DFT results

Q: What does r²SCAN+rVV10 with PBEsol's Born charges and ε∞ give for Ca/F co-substituted anatase TiO₂ with 1 Ca on the Ti sublattice and 2 F on the O sublattice per 8 f.u. (space group P4̄2m, lowest-energy configuration sampled, fully relaxed at zero pressure, a ≤ b in the parent anatase frame, single domain, strain held fixed, 0 K) (remark: this method missed its lab check)?
A: The ΔD/(ε0 ΔE) along b between E = ±1 MV/cm is 43.8, the induced polarization ΔP along b at E = 1 MV/cm is 3.79 μC/cm2 and the energy storage density at 1 MV/cm along b is 1.88 J/cm³.

Task: estimate the r²SCAN+rVV10 with PBEsol's Born charges and ε∞ result for perovskite BaTiO₃ with 1 Mg_Ti and 2 Ta_Ti substitutions in 8 formula units (single-domain Cm phase, lowest-energy configuration sampled, clamped at its stress-free lattice, 0 K, pseudocubic axes ordered a ≤ b ≤ c) (remark: this method missed its lab check; the cell is polar, so this may be a frozen ferroelectric's response).
Answer: dielectric constant along a between fields of ±1 MV/cm 64.4, field-induced polarization along a at 1 MV/cm (stiffer sense) 5.19 μC/cm2, Wst (1 MV/cm, E ∥ a, stiffer sense) 2.47 J/cm³, electric-field-induced polarisation at 1 MV/cm along the softer of the ±a directions 6.04 μC/cm2 and energy storage density at 1 MV/cm along the a axis, in the softer sense 2.97 J/cm³

Q: What does DFT (PBEsol) give for rutile TiO2 with 1 Sn for Ti in 16 formula units (stress-free, space group Cm, the ideal rutile cell's axes a ≤ b, single domain at 0 K and fixed strain) (remark: the same calculation in r2SCAN+rVV10 missed its lab check; functionals disagree on whether it's polar; the cell is polar, so this may be a frozen ferroelectric's response; undoped rutile TiO2 comes out much too soft)?
A: The differential permittivity along c averaged over fields from −1 to +1 MV/cm is 358, the induced polarization ΔPc (E ∥ c, 1 MV/cm) is 31.65 μC/cm2 and the energy storage density at 1 MV/cm along c is 8.76 J/cm³.

Task: estimate the DFT-LDA result for perovskite (SrTiO₃)_8 containing 4 substitutional Ca at Sr positions (one quasi-random cell, (001) film clamped to the lattice of SrRuO3, space group Pm, pseudocubic axes a ≤ b, single domain at 0 K and fixed strain) (remark: the same calculation in r2SCAN+rVV10 missed its lab check; the perovskite cell's tilts and polarity may come from its cation order; for one orientation of the dopants; the cell is polar, so this may be a frozen ferroelectric's response; omits the quantum motion that keeps real SrTiO3 non-polar).
Answer: out-of-plane εr between E = −1 and +1 MV/cm 81.1, induced polarization along the film normal at E = 1 MV/cm 7.09 μC/cm2 and out-of-plane energy storage density at 1 MV/cm 3.54 J/cm³

Task: estimate the DFT (PBEsol) result for a superlattice of alternating rutile TiO₂ and HfO₂ layers in the (001) orientation (3 and 3 cation planes in turn, stress-free, space group Pm, the ideal rutile cell's axes a ≤ b, single domain at 0 K and fixed strain) (remark: the same calculation in r2SCAN+rVV10 missed its lab check; functionals give different space groups; the cell is polar, so this may be a frozen ferroelectric's response; undoped rutile TiO2 comes out much too soft).
Answer: finite-field dielectric constant along the stacking direction between ±1 MV/cm 68.8, induced polarization perpendicular to the layers at E = 1 MV/cm 6.00 μC/cm2 and capacitive energy density with an electric field of 1 MV/cm across the layers 2.97 J/cm³

Q: What does r²SCAN+rVV10 with PBEsol's Born charges and ε∞ give for perovskite-phase SrTiO₃ ((001)-oriented film under -1% biaxial strain, space group I4cm, pseudocubic axes with a ≤ b, single domain, 0 K, constant strain) (remark: this method missed its lab check; functionals disagree on how polar it is; seems to include a switch that may be irreversible; the cell is polar, so this may be a frozen ferroelectric's response; omits the quantum motion that keeps real SrTiO3 non-polar)?
A: The out-of-plane εr between E = −1 and +1 MV/cm is 273, the through-thickness polarization induced by a 1 MV/cm field (polarity with the weaker response) is 6.89 μC/cm2 and the volumetric energy storage density (ESD) at 1 MV/cm across the film thickness in the stiffer bias polarity is 3.13 J/cm³.

Q: What does DFT (PBEsol) give for perovskite SrTiO3 with 4 Ba for Sr in 8 formula units (one quasi-random cell, (001) film at +1% biaxial strain, space group Ama2, pseudocubic axes a ≤ b, single domain at 0 K and fixed strain) (remark: the same calculation in r2SCAN+rVV10 missed its lab check; for one orientation of the dopants; the cell is polar, so this may be a frozen ferroelectric's response; omits the quantum motion that keeps real SrTiO3 non-polar)?
A: The out-of-plane εr between E = −1 and +1 MV/cm is 167, the induced polarization along the film normal at E = 1 MV/cm is 14.73 μC/cm2 and the out-of-plane energy storage density at 1 MV/cm is 5.68 J/cm³.

Task: estimate the DFT (PBEsol) result for a (111)-stacked superlattice of perovskite-structured SrTiO₃ and CaHfO₃ (1 and 1 cation planes in turn, stress-free, space group Pc, pseudocubic axes a ≤ b ≤ c, single domain at 0 K and fixed strain) (remark: the same calculation in r2SCAN+rVV10 missed its lab check; the cell is polar, so this may be a frozen ferroelectric's response; omits the quantum motion that keeps real SrTiO3 non-polar).
Answer: finite-field dielectric constant along the stacking direction between ±1 MV/cm 51.8, polarization induced by 1 MV/cm (normal to the layers, in the stiffer sense) 4.37 μC/cm², energy density stored at 1 MV/cm (normal to the layers, in the stiffer sense) 2.16 J/cm³, polarization induced by 1 MV/cm (normal to the layers, in the softer sense) 4.62 μC/cm² and energy density stored at 1 MV/cm (normal to the layers, in the softer sense) 2.33 J/cm³

Q: What does DFT-LDA give for a superlattice of alternating (110) layers of rock-salt MgO and BeO (3 and 1 cation planes in turn, stress-free, space group Pm, pseudocubic axes a ≤ b, single domain at 0 K and fixed strain) (remark: not checked against measurements; r2SCAN+rVV10 misses the rise in permittivity seen in real (Be,Mg)O films)?
A: The finite-field dielectric constant along the stacking direction between ±1 MV/cm is 8.05, the induced polarization perpendicular to the layers at E = 1 MV/cm is 0.62 μC/cm2 and the capacitive energy density with an electric field of 1 MV/cm across the layers is 0.31 J/cm³.

Task: estimate the r²SCAN+rVV10 with PBEsol's Born charges and ε∞ result for perovskite-phase BaTiO₃ ((110) film at -2% biaxial strain, space group Amm2, pseudocubic axes a ≤ b, single domain at 0 K and fixed strain) (remark: this method missed its lab check; the cell is polar, so this may be a frozen ferroelectric's response).
Answer: out-of-plane εr between E = −1 and +1 MV/cm 34.8, through-thickness polarization induced by a 1 MV/cm field (polarity with the weaker response) 2.80 μC/cm2 and volumetric energy storage density (ESD) at 1 MV/cm across the film thickness in the stiffer bias polarity 1.36 J/cm³

Task: estimate the r²SCAN+rVV10 with PBEsol's Born charges and ε∞ result for anatase TiO2 with 1 La for Ti and 1 interstitial H in 8 formula units (lowest arrangement found, stress-free, space group P1, the ideal anatase cell's axes a ≤ b, single domain at 0 K and fixed strain) (remark: this method missed its lab check; the cell is polar, so this may be a frozen ferroelectric's response).
Answer: dielectric constant along a between fields of ±1 MV/cm 50.4, field-induced polarization along a at 1 MV/cm (stiffer sense) 4.23 μC/cm2, Wst (1 MV/cm, E ∥ a, stiffer sense) 2.03 J/cm³, electric-field-induced polarisation at 1 MV/cm along the softer of the ±a directions 4.52 μC/cm2 and energy storage density at 1 MV/cm along the a axis, in the softer sense 2.20 J/cm³

Task: estimate the DFT (PBEsol) result for rutile-structured TiO₂ ((110) film clamped to the lattice of SnO2, space group Ima2, the ideal rutile cell's axes a ≤ b, single domain at 0 K and fixed strain) (remark: the same calculation in r2SCAN+rVV10 missed its lab check; the cell is polar, so this may be a frozen ferroelectric's response; undoped rutile TiO2 comes out much too soft).
Answer: out-of-plane εr between E = −1 and +1 MV/cm 37.6, induced polarization along the film normal at E = 1 MV/cm 3.24 μC/cm2 and out-of-plane energy storage density at 1 MV/cm 1.62 J/cm³